DFT results

formula	space group	functional	result
tetragonal NaPbYF<sub>6</sub>	No. 102	DFT (r2SCAN)	average Bader charge of Na 0.91 e; average Bader charge of Pb 1.62 e; average Bader charge of Y 2.39 e; average Bader charge of F -0.82 e
rhombohedral Zn<sub>7</sub>Al<sub>6</sub>	No. 166	DFT (r2SCAN)	average Bader charge of Zn -0.37 e; average Bader charge of Al 0.44 e
triclinic Tl<sub>4</sub>MgNi<sub>4</sub>O<sub>12</sub>	No. 1	r2SCAN+U	occupation n_6s per Tl atom 0.8; band center ε_6s − E<sub>VBM</sub> of occupied Tl states -5.60 eV; occupation n_6p per Tl atom 0.7; band center ε_6p − E<sub>VBM</sub> of occupied Tl states -3.51 eV; occupation n_3d per Ni atom 8.1; band center ε_3d − E<sub>VBM</sub> of occupied Ni states -3.22 eV
tetragonal Sc<sub>5</sub>GaS<sub>4</sub>	No. 87	DFT (r2SCAN)	Im ε<sub>inter</sub> at ħω = 0.5 eV 30; Im ε<sub>inter</sub> at ħω = 0.75 eV 18; Im ε<sub>inter</sub> at ħω = 1 eV 10; Im ε<sub>inter</sub> at ħω = 1.25 eV 12; Im ε<sub>inter</sub> at ħω = 1.5 eV 15; Im ε<sub>inter</sub> at ħω = 2 eV 12
La4PtTe3	Cmmm	r2SCAN+rVV10	mean imaginary dielectric constant ε₂ due to interband transitions at wavelengths of 800 to 2500 nm 15
monoclinic Mg<sub>2</sub>Ag<sub>8</sub>Au	No. 12	DFT (r2SCAN)	σ<sub>abs</sub>/V for a small spherical nanoparticle in water at λ = 400–700 nm 31 μm²/μm³; σ<sub>abs</sub>/V for a small spherical nanoparticle in water at λ = 700–1350 nm 0.88 μm²/μm³
tetragonal FeNiPt<sub>2</sub>	No. 123	DFT (r2SCAN)	net magnetic moment μ 1.29 μ_B/atom
Sr2Ga2Al3	C2/m	DFT (r2SCAN)	Sr 4d partial density of states at the Fermi level per eV per Sr atom 0.44; Ga 4s partial density of states at the Fermi level per eV per Ga atom 0.020; Ga 4p partial density of states at the Fermi level per eV per Ga atom 0.39; Al 3p partial density of states at the Fermi level per eV per Al atom 0.31
orthorhombic H<sub>2</sub>Se	No. 57	r2SCAN+rVV10	effective mass of electrons 0.40 m0
orthorhombic Dy<sub>3</sub>ReO<sub>7</sub>	No. 20	r2SCAN shifted to the HSE06 gap	refractive index along the a axis at 589 nm 2.17; index of refraction for b-polarized light (589 nm) 2.33; n (E ∥ c, λ = 589 nm) 2.23
trigonal Tl<sub>2</sub>Se	No. 164	r2SCAN+rVV10	optical reflectivity R at 450 nm 54 %; optical reflectivity R at 550 nm 43 %; optical reflectivity R at 633 nm 43 %; optical reflectivity R at 650 nm 43 %
monoclinic Cs<sub>2</sub>Pr<sub>2</sub>NpSe<sub>6</sub>	No. 12	r2SCAN+rVV10	effective mass of electrons 5.70 m0
orthorhombic La<sub>2</sub>Cu<sub>3</sub>Au	No. 69	DFT (r2SCAN)	La 5d partial density of states at the Fermi level per eV per La atom 0.94; La 4f partial density of states at the Fermi level per eV per La atom 0.12; Cu 3d partial density of states at the Fermi level per eV per Cu atom 0.064; Au 5d partial density of states at the Fermi level per eV per Au atom 0.051
tetragonal HfMnNi<sub>6</sub>	No. 123	DFT (r2SCAN)	minimum manganese–nickel bond distance d<sub>min</sub> 2.51 Å; shortest Ni–Ni distance 2.51 Å; minimum hafnium–nickel bond distance d<sub>min</sub> 2.57 Å
orthorhombic HfTi<sub>2</sub>Sn	No. 63	DFT (r2SCAN)	mean Bader basin volume V<sub>Bader</sub> of Hf 19.4 Å³; mean Bader basin volume V<sub>Bader</sub> of Ti 14.4 Å³; mean Bader basin volume V<sub>Bader</sub> of Sn 28.6 Å³
monoclinic RbAgScBr<sub>5</sub>	No. 15	r2SCAN+SOC	energy separation of the spin-split valence bands 0.00 meV; valence-band spin-splitting coefficient α 0.00 eV Å; CB spin splitting 0.00 meV; spin-splitting coefficient α for conduction electrons 0.00 eV Å